## Lu2SnO in P4/nmm
DFT-PBEsol results
mass density: 10.02 g/cc
mean nearest-neighbour (NN) spacing: 2.448 Å
a-axis lattice constant: 4.358 Å
lattice parameter c: 8.454 Å
average first-shell bond length around the Lu site: 2.253 Å

## Al6C3N2 in No. 166, at a pressure of 3 GPa
DFT-r2SCAN results
a-axis lattice constant: 3.236 Å
lattice parameter c: 40.00 Å
mass density: 3.103 g/cc
mean nearest-neighbour (NN) spacing: 1.889 Å
d_min(Al–first shell): 1.808 Å
longest Al bond length in the first coordination shell: 1.994 Å
measured: Al6C3N2 (R-3m) at ambient pressure: a = 3.248 Å, density = 3.04 g/cm³

## Xe in Fm-3m
HSE06+D3 results
cell volume per atom: 72 Å³/atom

## Ag2HgSiSe2Te2 in No. 42
DFT (LDA) results
electronic density of states near the Fermi level (within about 0.4 eV): 0.147 states/eV per atom

## C16H10O4S10 in No. 2
MGGAC results
calculated minimum direct band gap: 1.066 eV

## ordered MgS0.25Se0.5Te0.25 in No. 25, at a pressure of 2 GPa
DFT-PBEsol results
cell volume per atom: 26 Å³/atom

## C40 CrSi2 in No. 180, -0.5% strain applied along the [0001] axis
DFT-HSE06 results
calculated minimum direct band gap: 1.458 eV
measured: unstrained CrSi2 (P6222): smallest direct gap = 0.67 eV (optical absorption)

## IrCo3Ru in R3m
DFT (LDA) results
electronic density of states near the Fermi level (within about 0.2 eV): 1.409 states/eV per atom
near-EF spin polarization: -11.35 %
largest atomic spin magnetic moment: 1.414 μ_B